According to DFT (r2SCAN), an O atom (bonded to 1 In, 2 Ga and 1 Zn; to 1 In, 1 Ga and 1 Zn without the defect; 3.64 Å from the defect) at an O vacancy (charge 0; the missing O was bonded to 2 Ga and 2 Zn; nearest metals Zn at 1.5 Å, Ga at 1.5 Å, Zn at 2.3 Å, Ga at 2.3 Å and Ga at 3.5 Å) in amorphous In-Ga-Zn oxide (In:Ga:Zn = 1:3:2) (remark: not checked against measurements; a learned potential made the glass; with the core hole its sign may differ) has a ΔEB(O 1s, initial state) with respect to the pristine-film O average of 0.07 eV and an initial-state oxygen 1s core-electron binding energy minus that of the same atom without the defect of 0.19 eV.

At the HSE06 on r2SCAN geometries level, an O atom (bonded to 3 Ga; 3.85 Å from the defect) at interstitial H (charge +1; as a hydroxyl; nearest metals Ga at 2.5 Å, Ga at 2.5 Å, Ga at 2.7 Å, Ga at 2.9 Å and Ga at 3.1 Å) in a-Ga2O3 (remark: such values missed their lab check; a learned potential made the glass) shows a C_Q(¹⁷O) of 6.55 MHz.

At the r2SCAN ΔSCF on r2SCAN+rVV10 geometries level, a C atom (in CH3Al; bonded to 3 H and Al) of the adsorbed product of the step AlMe2* → AlMe* + Me* (earlier: AlMe3 monomer dissociates at its bond to Me) on bare W(110) (coverage 0.88 per nm²) (remark: its lab check passed, but had no case like this; the product may have lower forms; a charge-transfer final state, so the main line may lie higher) shows an EB(C 1s) (EF = 0, calibrated to one experimental line) of 283.35 eV.

At the r2SCAN on HSE06 geometries level, a N-for-P substitution neighboring interstitial H (N_P–H_i) in zinc-blende GaP (charge 0, spin 1/2, about C3v symmetry, nucleus: Ga with 4 P at 2.35 to 2.36 Å, 3.7 Å from the atom with the most spin, mean of 3 alike) (remark: the isotropic part lacks core polarization; in a test radical the isotropic part was over 25% off the all-electron value) shows a gallium-69 contact hyperfine constant of 114 MHz and a ⁶⁹Ga anisotropic hyperfine parameter b (A∥ = a + 2b) of 5.40 MHz.

At the r2SCAN ΔSCF on r2SCAN+rVV10 geometries level, a Si atom (in Br3Si; bonded to 3 Br, and to O of the surface) of reacted SiBr4 (split into Br3Si (on Hf and O) and Br (on Hf)) on bare m-HfO2(-111) surface (coverage 0.76 × 10¹⁴ cm⁻²) (remark: its lab check passed, but had no case like this; other products may be lower) shows a Si 2p3/2 binding energy (referenced to the vacuum level of the adsorbate-free surface, calibrated to one measured line) of 108.71 eV.

At the DFT (PBEsol) level, the band of the antisymmetric Si-O stretch of O bonded to two Si (one mode per cell) at the reacting site before the step O-SiMe3* + AlCl3 → O-AlCl2* + SiMe3Cl (earlier: SiMe3(NMe2) binds at O-H and loses NMe2 as HNMe2) on α-cristobalite SiO2(101) with 4.9 single silanols per nm² (1.6 nm² cell) (remark: such values missed their lab check in r2SCAN+rVV10) shows a harmonic vibrational frequency of 1057 cm-1.

At the CCSD(T)//ωB97X-D3(BJ) level, the gas-phase dissociative electron attachment e⁻ + TeCl(NHtBu) → TeCl⁻ + NHtBu (remark: not checked against measurements) shows a thermochemical threshold at 0 K of -0.03 eV.

At the DFT (r2SCAN) level, a Zn atom (bonded to 4 O at 1.97 to 2.09 Å) in amorphous Ga-Zn oxide (Ga:Zn = 1:5) (defect-free, quenched sample 4) (remark: such values missed their lab check; a learned potential made the glass; the sign means little, as η is near 1) shows a QCC C_Q for Zn-67 of -17.4 MHz and an EFG tensor asymmetry of 0.92.

According to harmonic transition-state theory on r2SCAN+rVV10//rev-vdW-DF2, the reaction SiH2I2* → SiHI2* + H* on Si-terminated NiSi2(111) precovered with 5.2 CH2CHCH2 per nm² (lateral cell area: 1.15 nm²) (remark: the same calculation in rev-vdW-DF2 missed its lab check on clean surfaces' barriers; the layer has a lower arrangement that the search missed; the surface itself rearranges; the search may have missed a lower arrangement of the layer; the barrier may be too low, as DFT didn't follow the whole path) has a log10 of the reactive sticking probability at 300 °C, assuming no blocking by the layer of -9.3.

At the PBEsol + Boltzmann transport level, Pd3Be (Cmcm) (remark: the same calculation in r2SCAN missed its lab check) shows an EMFP at 295 K, ∥ a (ρλ product / phonon-limited resistivity) of 21.5 nm, a phonon-limited electron mean free path at 295 K along the b axis, calculated as ρλ divided by the phonon-limited resistivity of 17.9 nm, an EMFP at 295 K, ∥ c (ρλ product / phonon-limited resistivity) of 15.7 nm, an a-axis electron mean free path at 295 K (current-weighted average) of 23.3 nm, a λe along b (current-weighted, T = 295 K) of 19.1 nm and a current-weighted electron MFP along c at 295 K of 16.9 nm.

According to DFT (r2SCAN), a Ga atom (bonded to 4 O; 3.88 Å from the defect) at interstitial H (charge -1; as a hydroxyl; nearest metals Ga at 2.4 Å, Zn at 2.4 Å, Zn at 2.5 Å, Zn at 2.6 Å and Zn at 2.7 Å) in amorphous Ga-Zn oxide (Ga:Zn = 1:2) (remark: not checked against measurements; a learned potential made the glass; metals trap two of the electrons, and in HSE06 such forms are almost never as stable as charge +1; without the cell's charged background, about 0.2 eV higher per unit of positive charge; with the core hole its sign may differ) has a ΔEB(Ga 1s, initial state) with respect to the pristine-film Ga average of 0.09 eV and an initial-state gallium 1s core-electron binding energy minus that of the same atom without the defect of 0.29 eV.

According to hybrid DFT (HSE06), an Ir-for-Si substitution (Ir_Si) in β-Si3N4 (charge -2, spin 1/2, about C1 symmetry, nucleus: N with 3 Si at 1.73 to 1.78 Å, 3.09 Å from the atom with the most spin) (remark: the ground state is unsure) has a local p-channel spin population (PAW-sphere projection) of 0.026 electrons.

At the rev-vdW-DF2 level, the band of the S-H stretch of weakly hydrogen-bonded SH2 bonded to Zn (the 2nd highest in wavenumber of 3 such; one mode per cell) at the reacting site before the step S-H* + SiMe3(NMe2) → S-SiMe3* + HNMe2 on zinc-blende ZnS(110) slab bearing two intact H2S, one SH and one H for every three surface Zn atoms (A_cell = 1.2 nm²) (remark: not checked against measurements) shows an IIR per cell (E ⊥ surface) of 24 km/mol.

At the one-shot HSE06 on r2SCAN+rVV10 orbitals and geometries level, an M-phase (P21/c) ZrO2 (-111) film with 5 layers of metal ions and vacuum on both sides (44 Å² surface cell, 6 H2O added to each of the top and bottom faces) (remark: not checked against measurements; some molecules are loosely bound and turn easily; sensitive to the arrangement of H) shows a shift in bulk-based ionization potential from the bare-slab value (averaged over both surfaces) of -1.53 eV.

At the r2SCAN+rVV10//rev-vdW-DF2 level, the reaction SiBrCH3* → SiCH3* + Br* on Si/Ti-terminated C54-TiSi2(131) (axes a < b < c) (remark: the same calculation in rev-vdW-DF2 missed its lab check) shows an Ea from the adsorbed reactant of 0.04 eV.

At the rev-vdW-DF2 level, Al(CH3)2 adsorbed on Al-terminated RuAl(100) precovered with 1.9 dmbd per nm² (1.61 nm² cell, dmbd: 2,3-dimethylbutadiene) (remark: the program warned about an electronic state) shows a closest Al(ads)–Ru(surf) contact of 2.56 Å, a nearest-neighbour distance from adsorbate Al to surface Al of 2.59 Å, a closest C(ads)–Al(surf) contact of 2.30 Å, a longest Al-C bond length in the adsorbate of 2.11 Å and a C–H bond length in the adsorbate of 1.10 Å.